DFT results

[r2SCAN+rVV10] Ag2Ga2Te3S (C2): lattice contribution to the thermal conductivity along a at 300 K (Boltzmann transport, r2SCAN functional) = 0.78 W/(m K), lattice thermal conductivity along the b axis at 300 K (BTE, r2SCAN) = 0.84 W/(m K), c-axis lattice thermal conductivity at 300 K from the Boltzmann transport equation with r2SCAN = 0.70 W/(m K), phonon mean-free-path at a normalised accumulated thermal conductivity of 0.5 at 300 K (Peierls–Boltzmann equation, r²SCAN) = 10.3 nm, average LTC at 300 K excluding isotope scattering, from r2SCAN Boltzmann transport calculations = 0.75 W/(m K), r2SCAN BTE 4ph share of heat-carrying phonon scattering at T = 300 K = 26.0 %
[r2SCAN+rVV10] Ta4CoAs (I422): total magnetic moment per atom = 0.00 μB per atom
[r2SCAN meta-GGA] RuZnLaSrO6(111) surface (F-43m, No. 216) (remark: perhaps lowered by a distortion): surface energy per unit area = 1.16 J m⁻²
[r2SCAN meta-GGA] MoYN3 (C2/c, No. 15): lattice contribution to the thermal conductivity along a at 300 K (Boltzmann transport, r2SCAN functional) = 5.19 W/(m K), lattice thermal conductivity along the b axis at 300 K (BTE, r2SCAN) = 4.20 W/(m K), c-axis lattice thermal conductivity at 300 K from the Boltzmann transport equation with r2SCAN = 8.26 W/(m K), phonon mean-free-path at a normalised accumulated thermal conductivity of 0.5 at 300 K (Peierls–Boltzmann equation, r²SCAN) = 28.7 nm, average LTC at 300 K excluding isotope scattering, from r2SCAN Boltzmann transport calculations = 6.03 W/(m K), r2SCAN BTE 4ph share of heat-carrying phonon scattering at T = 300 K = 5.0 %